| compound | symmetry | case | method | remark | result |
|---|---|---|---|---|---|
| cobalt monosilicide | P2₁3, no. 198 | unsupported (100) film with a thickness of 0.66 nm, made, 12 atomic layers, both faces Co/Si-terminated and cut 0.87 Å above the next Co/Si layer, with 5.2 N atoms/nm² adsorbed in an ordered layer on the top face, 300 K, current along the more conductive in-plane <100> axis, by projection on atomic spheres | DFT-r2SCAN | magnetic here, unlike the bulk, perhaps spuriously; functionals differ widely on its moments | share of the ballistic conductance (layer 6 from the top, Si) 1.5 %; share of the ballistic conductance (layer 7 from the top, Si) 1.2 %; share of the ballistic conductance (layer 8 from the top, Co) 11.2 %; share of the ballistic conductance (layer 9 from the top, Co) 23.3 %; share of the ballistic conductance (layer 10 from the top, Si) 3.0 %; share of the ballistic conductance (layer 11 from the top, Si) 2.0 % |
| nickel monoaluminide | Pm-3m, no. 221 | unsupported (110) film with a thickness of 1.82 nm, made, 9 atomic layers, with 8.6 O atoms/nm² adsorbed in an ordered layer on the top face, 300 K, current along [001], by projection on atomic spheres | DFT-r2SCAN | - | share of the ballistic conductance (on the adsorbed O) 1.1 %; share of the ballistic conductance (layer 1 from the top, Al/Ni) 9.0 %; share of the ballistic conductance (layer 2 from the top, Al/Ni) 9.5 %; share of the ballistic conductance (layer 3 from the top, Al/Ni) 10.8 %; share of the ballistic conductance (layer 4 from the top, Al/Ni) 10.6 %; share of the ballistic conductance (layer 5 from the top, Al/Ni) 10.2 % |
| Ru | P63/mmc | free-standing 1.76 nm thick (11-20) film, 13 atomic layers, 300 K, current along [0001], by projection on atomic spheres | DFT-r2SCAN | magnetic here, unlike the bulk, perhaps spuriously; functionals differ widely on its moments | share of the ballistic conductance (layer 1 from the top) 9.4 %; share of the ballistic conductance (layer 2 from the top) 7.5 %; share of the ballistic conductance (layer 3 from the top) 7.4 %; share of the ballistic conductance (layer 4 from the top) 7.2 %; share of the ballistic conductance (layer 5 from the top) 7.5 %; share of the ballistic conductance (layer 6 from the top) 7.5 % |